Q: What does r2SCAN0 give for TlAg7Bi8F32 [P4/mmm]?
A: The computed energy band gap is 4.75 eV.

Task: estimate the r2SCAN+rVV10 result for the (110) surface of TlVO3 [Pbcm].
Answer: surface formation energy 0.43 J/m^2

Q: What does r2SCAN give for CsBaHf6N9 [P1]?
A: The total magnetic moment per atom is 0.00 μB/atom.

Q: What does LDA give for SrCa3Y2Hf8Cu3Te6 [I4/mmm] (compare: mixture)?
A: The LDA equilibrium volume is 23.91 Å³ per atom and the E_form calculated within the LDA is -0.887 eV/atom.

Task: estimate the r2SCAN result for Cr2WMo2O12 [Pbcn].
Answer: maximum atomic magnetic moment μ_max 2.31 μ_B, saturation magnetization 0.00 T and magnetic energy difference ΔE = E_other − E_FM (lowest-energy other order) -16 meV per magnetic atom

Task: estimate the r2SCAN result for the (100) surface of CoNbO4 [I41md] (no spin).
Answer: ionization potential (IP) 6.82 eV

Task: estimate the HSE06 result for La2Se3 [Pnma].
Answer: heat of formation -2.29 eV/atom
Experiment gives La2Se3 (cubic, I-43d) a formation enthalpy of -933 kJ/mol (298 K).

Task: estimate the r2SCAN result for Zr3Ru2Ag2 [I4/mmm].
Answer: shear modulus 51 GPa and elastic modulus 137 GPa

Q: What does r2SCAN give for a (10-12)-oriented SrBeSi surface [P63/mmc]?
A: The surface formation energy is 0.98 J/m^2.

Q: What does r2SCAN, against HSE06's band edges give for selenium-site arsenic in La4O4TeSe [P4/mmm]?
A: The acceptor transition level of the dopant relative to the valence-band maximum is 0.75 eV and the energy separation between the deepest defect level and the nearest band edge is 0.75 eV.

Task: estimate the r2SCAN result for a (01-15)-oriented Zr3TaN4 surface [R-3m].
Answer: surface formation energy 1.71 J/m^2

Q: What does DD-r2SCANH with spin-orbit coupling give for Ag2CdSiSeS3 [Cm]?
A: The smallest vertical gap relative to the band gap E_g, both from DD-r2SCANH is 0.15 eV.

Task: estimate the r2SCAN result for a neutral palladium-site vacancy in TiNi3-type ThPd3 [P63/mmc].
Answer: change in net magnetic moment per vacancy 0.00 μ_B

Q: What does the study of a defect in DD-RSH-CAM (with r2SCAN's lattice and size correction) give for a hydrogen interstitial defect in BaHfGe3O9 [P-6c2]?
A: The DD-RSH-CAM donor ionization energy is 2.00 eV, the defect acceptor ionization energy E_A − E_V from DD-RSH-CAM is 6.01 eV, the DD-RSH-CAM energy separation between the deepest defect level and the nearer of the VBM and CBM is 2.00 eV and the E_f(H_i⁺) at the VBM (DD-RSH-CAM, relative to H2 gas) is -4.06 eV.

Q: What does r2SCAN+rVV10 give for GaAlS3 [P-3m1]?
A: The total magnetic moment per atom is 0.00 μB/atom.

Task: estimate the r2SCAN result for Zn4Al6S13 [I-43m].
Answer: D_calc 2.64 g/cm3, energy relative to competing phases 131 meV atom⁻¹ and cohesive energy of the solid 3.92 eV/atom

Task: estimate the r2SCAN result for a (100)-oriented BaCuAl surface [P213].
Answer: surface formation energy 0.81 J/m^2

Task: estimate the HSE06 result for CuHg2Be2InTe6 [C2].
Answer: computed energy band gap 1.50 eV

Task: estimate the r2SCAN result for Ni2Pd4GaSi5 [Pmn21].
Answer: compression modulus 164 GPa

Task: estimate the r2SCAN result for GdAl23GeSi5O48 [Pm].
Answer: D_calc 3.88 g/cm3, energy relative to competing phases 76 meV atom⁻¹ and cohesive energy of the solid 6.35 eV/atom

Task: estimate the r2SCAN result for a (01-14)-oriented Hf2Hg2N surface [P-3m1].
Answer: electron work function 3.99 eV

Task: estimate the r2SCAN result for Cr2W8N11 [Cmmm].
Answer: D_calc 12.13 g/cm3, cohesive energy of the solid 6.20 eV/atom and DOS at the Fermi level 0.265 per eV per atom

Q: What does r2SCAN give for Ba2Gd5Te7 [I4/mmm]?
A: The volume per atom is 33.8 Å³ per atom.

Q: What does a search for surface states (r2SCAN) give for wurtzite SiC?
A: The computed surface E_g with a semi-local functional is 1.83 eV.

Task: estimate the r2SCAN result for thortveitite-type Mg2As2O7 [C2/m].
Answer: compression modulus 116 GPa

Q: What does HSE06 give for CsMgTeF [P-42m]?
A: The computed direct gap E_g^dir is 3.33 eV.

Q: What does r2SCAN give for the (10-11) surface of Mg4CrRhV6O16 [R-3m] (remark: on (10−11), next to Rh)?
A: The kinetic barrier to dissociation of surface-bound CH4 with the r2SCAN meta-GGA is 0.23 eV and the r²SCAN co-adsorption energy of adjacent CH4 fragments is -0.74 eV.

Q: What does r2SCAN+rVV10 give for Pb3Bi24ThTe12Se12S4 [Cm]?
A: The DOS at the Fermi level is 0.17 per eV per atom.

Task: estimate the r2SCAN result for Na2CaMg(PO4)2 [P21/c].
Answer: compression modulus 92 GPa

Task: estimate the r2SCAN+rVV10 result for FrCu7 [C2/m].
Answer: D_calc 5.97 g/cm3, energy relative to competing phases 116 meV atom⁻¹ and DOS at the Fermi level 0.41 per eV per atom

Q: What does r2SCAN give for the (100) surface of Zn5TeS4 [I-4]?
A: The surface formation energy is 0.61 J/m^2.

Q: What does r2SCAN give for La2LuGa4AlO12 [Ibca]?
A: The shear modulus is 82 GPa and the elastic modulus is 211 GPa.